When calcium metasilicate (P2₁/m) is calculated with r²SCAN, the shear modulus is 56 GPa and the Young's modulus is 142 GPa.

When TiGeNbTe4 (Cm) is calculated with r2SCAN+rVV10, the net moment is 0.15 μB per atom.

We ran r²SCAN on GaHf₂O₄ (P2₁/c) and found that its calculated band gap is 0.00 eV.

We ran r²SCAN on Ca₃WInAs₅ (Cm) and found that its energy of formation is -0.76 eV per atom.

When a (110) slab of rutile-type silica is calculated with r²SCAN, the surface energy is 1.43 J/m². Experiment gives SiO2 (amorphous, fused silica) a mean surface energy of 0.3 J/m² (approximate, solid-vapour).

We ran r2SCAN+rVV10 on RuSnSi₂As₅ (Pbca) and found that its energy of formation is -0.09 eV per atom.

When a (101) slab of Rb₂Au₃In (Pmma) is calculated with r²SCAN, the surface energy is 0.39 J/m².

We ran r2SCAN+U on Lu₂VO₅ (Pnma) and found that its energy of formation is -3.44 eV per atom.

We ran HSE06 on ordered Ga₀.₇₅Al₀.₂₅N (I4̄2m) and found that its calculated band gap is 3.63 eV. In experiments on Ga0.75Al0.25N (alloy, amorphous), the optical gap is 4.1 eV (film, from transmission cutoff near 300 nm, UV-visible transmission).

We ran r²SCAN on Na₁₂Co₅Sn₃₁ (C2) and found that its density is 5.28 g/cm³, its energy above competing phases is 125 meV/atom, its cohesive energy is 2.89 eV/atom and its states at Fermi level is 0.16 per eV per atom.

When InAlSe₂S (Cc) is calculated with r2SCAN+rVV10, the energy of formation is -0.91 eV per atom.

We ran r²SCAN on ScMgAg (Pnma) and found that its net moment is 0.00 μB per atom.

When MgTi₃O₄ (C2/m) is calculated with r2SCAN+U, the energy of formation is -2.68 eV per atom.

We ran r²SCAN on Al₃O₄ (C2/c) and found that its density is 3.64 g/cm³ and its states at Fermi level is 0.02 per eV per atom.

We ran r²SCAN on NaTaWN4 (Pnma) and found that its volume is 11.6 Å³ per atom.

We ran r²SCAN on SrGa₂GeSiO₈ (P1̄) and found that its calculated least direct gap is 4.13 eV.

When Be₂PdBr₆ (C2/m) (scheme: MBD-FI, parts: chains) is calculated with HSE06+MBD-FI, the binding energy of chains in HSE06+MBD-FI is 85 meV/Å.

We ran r2SCAN+U+rVV10 on CrTiF₈ (P2₁/c) (remark: the magnetic order is undecided) and found that its net moment is 0.20 μB per atom.

We ran r²SCAN on Zr6N7 (Cmcm) and found that its net moment is 0.00 μB per atom.

When Ti₂AuIn (I4/mmm) is calculated with PBEsol, the density is 9.80 g/cm³, the energy above competing phases is 22 meV/atom and the states at Fermi level is 1.25 per eV per atom.

When W₃Se₂S₁₂ (P1) is calculated with r2SCAN+D4, the bulk modulus is 27 GPa.

When Ba₃Y₂P₄ (C2/c) is calculated with r²SCAN, the volume is 29.2 Å³ per atom.

We ran r2SCAN+U on MnGeO₂(BO₃) (P1̄) (remark: the magnetic order is undecided) and found that its largest atomic moment is 3.42 μB, its magnetisation is 0.64 T and its lead of parallel spins over the best other order is 0.0 meV per magnetic atom.

We ran r²SCAN on RuAl2Sn4 (Pmma) and found that its net moment is 0.00 μB per atom.